amorphous Si2N2O, reaction Si-O + HBr → Si-Br + H-O of one molecule with one Si-O bond, at one 1.64 Å bond picked as typical, with the attacked Si bonded to 1 O and 3 N, and the leaving O to 2 Si at an angle of 126° to the bond, before the molecule comes by r²SCAN+rVV10 (remark: a learned potential made the glass) -> Bader charge on the attacked Si atom 3.12 e, Bader charge on the leaving O atom -1.63 e
2×1-reconstructed clean Ge(001) surface at −3.0% biaxial in-plane strain, neutral B atom on Ge's site, 1.20 nm² cell by RPBE//r²SCAN+rVV10 (remark: r2SCAN+rVV10 missed its lab check) -> energy of the atom in the sixth layer relative to the ninth layer -0.02 eV
pristine Cu(111), one impact of a neutral 25 eV Ar atom, incident along the normal, aimed at a point 0.1 Å from the middle of the widest gap between the top atoms, on a line that passes 1.36 Å from Cu at the top and 1.47 Å from Cu at the top, slab at 0 K, depths below the host's highest atom, negative above it by r²SCAN molecular dynamics (remark: one trajectory, not a mean) -> E<sub>kin</sub>,slab(t = 1.2 fs) 0.00 eV, E<sub>kin</sub>,slab(t = 7.1 fs) 0.00 eV, E<sub>kin</sub>,slab(t = 13 fs) 0.00 eV, E<sub>kin</sub>,slab(t = 19.1 fs) 0.01 eV, E<sub>kin</sub>,slab(t = 25.5 fs) 0.28 eV, E<sub>kin</sub>,slab(t = 30.1 fs) 1.84 eV
Si(100)-(2×1), with one Cl on each dimer atom, etch step (*Si)2(*SiCl)SiCl + HCl(g) → (*Si)(*SiCl)SiCl2 + *SiH (HCl breaking the Si-Si back bond; biaxially strained by +2%), 1.23 nm² cell by r²SCAN+rVV10 -> change Δp in the outward component of the cell's electric dipole moment from the starting surface to the activated complex -0.04 e Å, Hirshfeld charge on the reacting Cl atom at the transition state -0.16 e, Hirshfeld charge on the reacting H atom at the transition state -0.04 e, outward dipole moment of the cell with the products adsorbed, relative to the unreacted surface -0.01 e Å
5-atom Nb cluster on the Ru(0001) surface, lowest form found, unreacted with the surface by r²SCAN+rVV10 (remark: this method missed its lab check) -> −E<sub>form</sub> per atom of the adsorbed cluster, relative to isolated adatoms (positive = stable) -0.18 eV, single-atom removal energy, referenced to an isolated adatom on the surface -0.24 eV, excess energy per atom relative to the bulk metal 0.07 eV, binding energy per atom relative to free atoms (positive = bound) 6.69 eV, binding energy relative to separate adsorbed clusters of 3 and 2 atoms (positive if bound) -0.38 eV
two-atom system of uncharged Hg and Pb in free space, lowest electronic state found, head-on collision, by centre-of-mass energy by scalar-relativistic CCSD(T) (remark: not checked against measurements; lacks spin-orbit coupling, which matters here) -> minimum interatomic separation R<sub>min</sub> in a collision at 1 eV 2.301 angstrom, minimum interatomic separation R<sub>min</sub> in a collision at 3 eV 2.119 angstrom, minimum interatomic separation R<sub>min</sub> in a collision at 10 eV 1.870 angstrom, minimum interatomic separation R<sub>min</sub> in a collision at 30 eV 1.620 angstrom, minimum interatomic separation R<sub>min</sub> in a collision at 100 eV 1.338 angstrom
substitutional Hf on one Si site 0.5 Å below the Si-terminated (112) surface of tetragonal MoSi<sub>2</sub> by BEEF-vdW on rescaled rev-vdW-DF2 geometries (remark: the same calculation in rev-vdW-DF2 missed its lab check on pure metals) -> substitutional formation energy E<sub>form</sub> (Hf supplied by solid hafnium, Si removed to solid silicon) 0.09 eV, solute segregation energy (zero at the corresponding site 4.4 Å deep, negative where this site is more stable) -1.08 eV
a-HfO<sub>2</sub> with a surface OH coverage of 6.7 per nm², reaction O-H* + Ru(tmm)(CO)3 → O-Ru(CO)3(tmm·H)* (Ru(tmm)(CO)3 = tricarbonyl(trimethylenemethane)ruthenium) at a full inhibitor layer of trimethoxy(propyl)silane (bound by Si(nPr)(OMe)3 + H* → SiC5H13O2* + CH4O; 2.5 per nm²), less one molecule per cell,, 1.19 nm² cell by r²SCAN+rVV10 (remark: not checked against measurements; one patch of a glass that a learned potential made; other bonds change too) -> adsorbed-product state energy with respect to the isolated reactants -0.90 eV